| Compound | Space group | Case | Theory | Remark | Result |
|---|---|---|---|---|---|
| monoclinic SnPb5S3TeSe2 | No. 8 | - | PET-OMat-S (machine-learned potential) | - | volume 29.3 Å³ per atom |
| monoclinic TaW2S3Se3 | No. 8 | atomically thin sheet, number of layers: 1 | HSE06+D3(BJ) | - | density of states within about 0.2 eV of the Fermi level 0.238 states/eV per atom |
| tetragonal YAu2Al2 | No. 139 | (100)-oriented surface, thickness t = 4.1 Å | HSE06 | - | calculated band gap 0.00 eV |
| rhombohedral Nb2Ta3Al | No. 166 | - | r2SCAN | - | formation energy 0.03 eV per atom |
| tetragonal TaRu3Si2 | No. 123 | - | HISS | - | density of states within about 0.4 eV of the Fermi level 0.374 states/eV per atom |
| orthorhombic YAu3 | No. 59 | (001)-oriented surface, thickness t = 5.1 Å | PET-OMAD-S (machine-learned potential) | - | surface energy 0.89 J/m² |
| Ta7Mo | R-3m | (11-20) surface, 9.2 Å film | PBEsol | - | density of states within about 0.2 eV of the Fermi level 1.163 states/eV per atom |
| orthorhombic LaScLu2S6 | No. 31 | - | r2SCAN | - | mean distance from Sc to its 6 nearest neighbours 2.677 Å |
| orthorhombic BaCaZnSe3 | No. 63 | neutral Ba-site vacancy, 36-site supercell | HSE06 | doubtful: the run may have ended in a false, metastable or unconverged electronic or spin state | calculated widest gap near the Fermi level 2.685 eV |
| cubic ZrAu2Al | No. 225 | (110)-oriented surface, thickness t = 4.6 Å | optPBE-vdW | doubtful: it includes the strain energy of another functional's geometry | surface energy 1.23 J/m² |
| monoclinic AgCl4 | No. 12 | - | rev-vdW-DF2 | - | volume 27.7 Å³ per atom |
| orthorhombic Sr2HfTe4 | No. 55 | (010)-oriented surface, thickness t = 13.1 Å | HSE06 | - | mean distance to the nearest neighbour 2.980 Å; distance between the film's outermost nuclei 12.12 Å; shortest distance between two atoms 2.810 Å |
| trigonal Pt2AuSn6 | No. 162 | (10-10)-oriented surface, thickness t = 17.3 Å | OFR2 | - | density of states within about 0.2 eV of the Fermi level 0.465 states/eV per atom |
| CaWO4 | I41/a | Sc substituting for W, 1 in 8 | PBEsol+SOC | - | net spin moment of the cell 2.999 μB; largest spin moment on one atom 0.498 μB; largest orbital moment on one atom, in size 0.004 μB |
| MgPb2I6 | C2/m | sheet, 2 layers | r2SCAN+D3(BJ) | - | electron affinity 3.35 eV |
| tetragonal Fe2MnGeN | No. 140 | - | r2SCAN | not the ground state; doubtful | lowest optical phonon at the zone centre (negative if imaginary) 94.70 cm⁻¹ |